First-principles data

Ba2ZnAl2 (Immm), (010) surface, 6.8 Å film by r2SCAN (remark: doubtful: it includes the strain energy of another functional's geometry) => surface energy σ 0.68 J m⁻²
Na3Ba3As2Bi (P-62m) by PET-OMat-S (machine-learned potential) => bulk elastic modulus 28 GPa
Pb5SSe4 (I4/m), Sb substituting for Pb (next to 2 S and 4 Se), 1 in 15 by r2SCAN => substitution energy E<sub>sub</sub> 1.74 eV
Bi<sub>2</sub>SSeI<sub>2</sub> (Pm, no. 6), freestanding sheet, 1 layer by r2SCAN+D3(BJ) => average electron effective mass 0.29 m_e
Ca<sub>2</sub>GeS<sub>4</sub>(010) surface (Fddd, no. 70), 12.1 Å film by TM (remark: doubtful: it includes the strain energy of another functional's geometry) => surface energy σ 0.70 J m⁻²
Al<sub>2</sub>BP<sub>3</sub>, film with its surfaces parallel to the (100) planes, about 7 Å thick (on the ordered crystal's own axes), with As for the outermost P by TASK => electron affinity χ 4.35 eV
Pb7S2Se2Te3 (C2/m), neutral Li interstitial, 42-atom cell by LDA => theoretical widest gap in the density of states around E<sub>F</sub> 0.492 eV, theoretical energy gap between occupied and unoccupied states 0.000 eV
SnPb<sub>4</sub>Se<sub>2</sub>Te<sub>3</sub> (C2/m, no. 12), arsenic replacing tellurium (As<sub>Te</sub>) (site 2 of 2), 1 in 9 by PET-MAD-S 1.6 (machine-learned potential) => substitution energy E<sub>sub</sub> 0.80 eV